DFT results

We ran DFT (PBEsol) on In3GaPSb3 [Cm] and found that its calculated band gap is 0.00 eV. When tetragonal FePd3 [I4/mmm] is calculated with DFT (r2SCAN), the density of states within about 0.4 eV of the Fermi level is 0.669 states/eV per atom, the spin polarisation near the Fermi level is -39.40 % and the largest spin moment on one atom is 3.443 μB. Experiment gives FePd3 (AuCu3 type, Pm-3m) an ordered moment of 2.73 μB (for Fe, literature value, atomic order possibly incomplete). We ran DFT (LDA) on a (110) film of Pd2InAl (about 9 Å thick) and found that its work function is 4.90 eV. When nitrogen substituting for oxygen (next to 2 Ti and 1 V) in orthorhombic WTi2VO8 [Cmmm] (1/16 substitution) is calculated with DFT (PBEsol) (remark: not the ground state), the substitution energy is 3.14 eV.